Within HSE06 + spin-orbit coupling, the AlSb0.25As0.75–In0.125Al0.875As0.375Sb0.625 heterointerface grown on In0.5Al0.5As(001) is found to have a conduction band offset Ec(In0.125Al0.875As0.375Sb0.625) − Ec(AlAs0.75Sb0.25) of 0.222 eV, a valence band offset Ev(AlAs0.75Sb0.25) − Ev(In0.125Al0.875As0.375Sb0.625) of -0.409 eV, a calculated band gap of AlSb0.25As0.75 of 1.512 eV and a calculated band gap of In0.125Al0.875As0.375Sb0.625 of 1.325 eV. Within HSE06 + spin-orbit coupling, the Cd0.5Hg0.5S–MgSe heterointerface grown on InP(001) is found to have a conduction band offset Ec(MgSe) − Ec(Hg0.5Cd0.5S) of 1.796 eV, a valence band offset Ev(Hg0.5Cd0.5S) − Ev(MgSe) of 0.567 eV, a calculated band gap of Cd0.5Hg0.5S of 1.161 eV and a calculated band gap of MgSe of 3.524 eV. Al0.375Ga0.625P/Al0.875Ga0.125P on GaP(001) was studied in HSE06 + spin-orbit coupling, where its conduction band offset Ec(Al0.875Ga0.125P) − Ec(Al0.375Ga0.625P) equals -0.307 eV, its valence band offset Ev(Al0.375Ga0.625P) − Ev(Al0.875Ga0.125P) equals 0.294 eV, its calculated band gap of Al0.375Ga0.625P equals 2.215 eV and its calculated band gap of Al0.875Ga0.125P equals 2.203 eV. the GaP0.0625As0.9375–Al0.75Ga0.25As0.875P0.125 heterointerface grown on GaAs(001) was studied in HSE06 + spin-orbit coupling, where its conduction band offset Ec(Al0.75Ga0.25As0.875P0.125) − Ec(GaAs0.9375P0.0625) equals 0.135 eV, its valence band offset Ev(GaAs0.9375P0.0625) − Ev(Al0.75Ga0.25As0.875P0.125) equals 0.465 eV, its calculated band gap of GaP0.0625As0.9375 equals 1.354 eV and its calculated band gap of Al0.75Ga0.25As0.875P0.125 equals 1.954 eV. Within HSE06 + spin-orbit coupling, the GaSb0.8125As0.1875–GaSb heterointerface grown on InAs(001) is found to have a conduction band offset Ec(GaSb) − Ec(GaAs0.1875Sb0.8125) of 0.245 eV, a valence band offset Ev(GaAs0.1875Sb0.8125) − Ev(GaSb) of -0.057 eV, a calculated band gap of GaSb0.8125As0.1875 of 0.422 eV and a calculated band gap of GaSb of 0.610 eV. Within HSE06 + spin-orbit coupling, the Ga0.5625Al0.4375N–In0.3125Al0.25Ga0.4375N heterointerface grown on GaN(10−10) is found to have a conduction band offset Ec(In0.3125Al0.25Ga0.4375N) − Ec(Al0.4375Ga0.5625N) of -0.938 eV, a calculated band gap of Ga0.5625Al0.4375N of 3.911 eV and a calculated band gap of In0.3125Al0.25Ga0.4375N of 2.655 eV. Within HSE06 + spin-orbit coupling, the InP0.3125As0.6875–Al0.25In0.75As heterointerface grown on In0.8125Ga0.1875As(001) is found to have a conduction band offset Ec(In0.75Al0.25As) − Ec(InAs0.6875P0.3125) of 0.186 eV, a valence band offset Ev(InAs0.6875P0.3125) − Ev(In0.75Al0.25As) of 0.018 eV, a calculated band gap of InP0.3125As0.6875 of 0.610 eV and a calculated band gap of Al0.25In0.75As of 0.814 eV. Within a dielectric-dependent hybrid + spin-orbit coupling, β-Al1.5In0.5O3/β-Al0.75In0.5Ga0.75O3 on β-Ga2O3(−201) is found to have a conduction band offset Ec(β-Al0.75In0.5Ga0.75O3) − Ec(β-Al1.5In0.5O3) of -0.798 eV, a calculated band gap of β-Al1.5In0.5O3 of 6.107 eV and a calculated band gap of β-Al0.75In0.5Ga0.75O3 of 4.969 eV. In0.1875Al0.5625Ga0.25As0.875P0.125/AlAs on GaAs(001) was studied in HSE06 + spin-orbit coupling, where its conduction band offset Ec(AlAs) − Ec(In0.1875Al0.5625Ga0.25As0.875P0.125) equals -0.187 eV, its valence band offset Ev(In0.1875Al0.5625Ga0.25As0.875P0.125) − Ev(AlAs) equals 0.257 eV, its calculated band gap of In0.1875Al0.5625Ga0.25As0.875P0.125 equals 1.901 eV and its calculated band gap of AlAs equals 1.971 eV. AlAs0.3125Sb0.6875/GaP0.125Sb0.875 on Al0.5Ga0.5Sb(001) was studied in HSE06 + spin-orbit coupling, where its conduction band offset Ec(GaP0.125Sb0.875) − Ec(AlAs0.3125Sb0.6875) equals -0.395 eV, its valence band offset Ev(AlAs0.3125Sb0.6875) − Ev(GaP0.125Sb0.875) equals -0.502 eV, its calculated band gap of AlAs0.3125Sb0.6875 equals 1.328 eV and its calculated band gap of GaP0.125Sb0.875 equals 0.432 eV. Al0.125Ga0.875Sb/GaAs0.3125Sb0.6875 on InAs(001) was studied in HSE06 + spin-orbit coupling, where its conduction band offset Ec(GaAs0.3125Sb0.6875) − Ec(Al0.125Ga0.875Sb) equals -0.398 eV, its valence band offset Ev(Al0.125Ga0.875Sb) − Ev(GaAs0.3125Sb0.6875) equals 0.017 eV, its calculated band gap of Al0.125Ga0.875Sb equals 0.733 eV and its calculated band gap of GaAs0.3125Sb0.6875 equals 0.353 eV. the ZnSe–ZnTe0.25Se0.75 heterointerface grown on GaAs(001) was studied in HSE06 + spin-orbit coupling, where its conduction band offset Ec(ZnSe0.75Te0.25) − Ec(ZnSe) equals 0.071 eV, its valence band offset Ev(ZnSe) − Ev(ZnSe0.75Te0.25) equals -0.457 eV, its calculated band gap of ZnSe equals 2.318 eV and its calculated band gap of ZnTe0.25Se0.75 equals 1.932 eV. Within HSE06 + spin-orbit coupling, Mg0.125Zn0.875O/ZnO on ZnO(0001) is found to have a conduction band offset Ec(ZnO) − Ec(Mg0.125Zn0.875O) of -0.178 eV, a calculated band gap of Mg0.125Zn0.875O of 2.743 eV and a calculated band gap of ZnO of 2.472 eV. GaAs0.625Sb0.375/GaAs on GaAs(001) was studied in HSE06 + spin-orbit coupling, where its conduction band offset Ec(GaAs) − Ec(GaAs0.625Sb0.375) equals -0.101 eV, its valence band offset Ev(GaAs0.625Sb0.375) − Ev(GaAs) equals 0.547 eV, its calculated band gap of GaAs0.625Sb0.375 equals 0.859 eV and its calculated band gap of GaAs equals 1.304 eV. Within HSE06 + spin-orbit coupling, the Ge0.96875Si0.03125–Sn0.03125Si0.96875 heterointerface grown on Si0.25Ge0.75(001) is found to have a conduction band offset Ec(Si0.96875Sn0.03125) − Ec(Si0.03125Ge0.96875) of -0.664 eV, a valence band offset Ev(Si0.03125Ge0.96875) − Ev(Si0.96875Sn0.03125) of 0.584 eV, a calculated band gap of Ge0.96875Si0.03125 of 0.739 eV and a calculated band gap of Sn0.03125Si0.96875 of 0.659 eV. InAs0.875Sb0.125/InAs0.5Sb0.5 on InAs(001) was studied in HSE06 + spin-orbit coupling, where its conduction band offset Ec(InAs0.5Sb0.5) − Ec(InAs0.875Sb0.125) equals 0.288 eV, its valence band offset Ev(InAs0.875Sb0.125) − Ev(InAs0.5Sb0.5) equals -0.350 eV, its calculated band gap of InAs0.875Sb0.125 equals 0.136 eV and its calculated band gap of InAs0.5Sb0.5 equals 0.074 eV.